formula, system, method, remark, result
"OH/NH-terminated β-Si3N4(0001) (6.0 OH/nm², 6.0 NH/nm²)", "etch step (*N)2(*NH)Si(OH) + HF(g) + NH3(g) → (*N)2(*NH)SiF + H2O(g) + NH3(g) (HF replacing OH, with NH3 as the proton's relay), periodic slab with a lateral area of 1.50 nm²", r²SCAN+rVV10, "not checked against measurements; a proton is already shared or passed in the adsorbed state; the surface is metastable, as it has a lower form", co-adsorption energy of both molecules before reaction (negative if bound) -1.58 eV
hydroxylated MgO (111) at a bridging-OH coverage of 13.1 per square nanometre, "etch step *Mg + *OH + HF(g) + H2O(g) → *Mg-F + H2O(g) + H2O(g) (HF turning OH into H2O, with H2O as the proton's relay), periodic slab with a lateral area of 0.91 nm²", r²SCAN+rVV10, not checked against measurements, co-adsorption energy of both molecules before reaction (negative if bound) -1.32 eV; reaction energy (from the separated reactants to the separated products) -0.94 eV
(10-10) α-quartz SiO2 bearing 7.6 vicinal OH groups per nm², "etch step (*O)2Si(OH)2 + H2O(g) + H2O(g) → (*O)Si(OH)3 + *OH + H2O(g) (H2O breaking the Si-O back bond, with a second H2O as the proton's relay; once the site has reacted with 1 H2O), periodic slab with a lateral area of 1.31 nm²", RPBE//r²SCAN+rVV10, not checked against measurements, "co-adsorption energy of both molecules before reaction (negative if bound) -0.59 eV; reaction energy (from the separated reactants to the separated products) 0.57 eV; reaction energy (from the separated reactants to the separated products, at the best site found) 0.09 eV; reaction energy (from the separated reactants to the adsorbed products, before desorption) 0.55 eV"
"Ge(100)-(2×1), with one OH and one H on each dimer, and every OH on the same side of the row", "etch step (*Ge)2(*GeH)Ge(OH) + HF(g) + H2O(g) → (*Ge)(*GeH)GeF(OH) + *GeH + H2O(g) (HF breaking the Ge-Ge back bond, with H2O as the proton's relay), at the Ge that starts bonded to O at 1.80, Ge at 2.44, Ge at 2.45 and Ge at 2.52 Å, whose 2.44 Å bond breaks, 1.28 nm² cell", RPBE//r²SCAN+rVV10, not checked against measurements, "co-adsorption energy of both molecules before reaction (negative if bound) -0.77 eV; reaction energy (from the separated reactants to the separated products) 0.34 eV; reaction energy (from the separated reactants to the separated products, at the best site found) 0.31 eV; reaction energy (from the separated reactants to the adsorbed products, before desorption) 0.21 eV; desorption energy of the gaseous product 0.13 eV"
Si0.5Ge0.5(100)-2×1 with one H saturating the dangling bond of each dimer atom, "etch step (*GeH)(*Si)2Si(OH) + H2O(g) + H2O(g) → (*Si)2Si(OH)2 + *GeH2 + H2O(g) (H2O breaking the Si-Ge dimer bond, with a second H2O as the proton's relay), Si site with initial bond lengths Si–O 1.66 Å, Si–Si 2.35 and 2.36 Å, Si–Ge 2.47 Å, cleavage of the 2.47 Å bond, 1.22 nm² surface cell", rev-vdW-DF2//r²SCAN+rVV10, not checked against measurements; one random arrangement of the alloy, "co-adsorption energy of both molecules before reaction (negative if bound) -0.84 eV; reaction energy (from the separated reactants to the separated products) -0.89 eV; reaction energy (from the separated reactants to the adsorbed products, before desorption) -1.18 eV; desorption energy of the gaseous product 0.30 eV"
(0001) surface of GaN with three quarters of the topmost gallium atoms capped by NH2 and the remainder by NH3, "etch step *Ga + *NH2 + HF(g) + NH3(g) → *Ga-F + NH3(g) + NH3(g) (HF turning NH2 into NH3, with NH3 as the proton's relay), lateral cell area of 1.05 nm²", ωB97M-V//r²SCAN+rVV10, not checked against measurements; the polar slab has an unscreened field, "co-adsorption energy of both molecules before reaction (negative if bound) -0.99 eV; reaction energy (from the separated reactants to the separated products) -1.24 eV; reaction energy (from the separated reactants to the separated products, at the best site found) -1.24 eV; reaction energy (from the separated reactants to the adsorbed products, before desorption) -0.41 eV"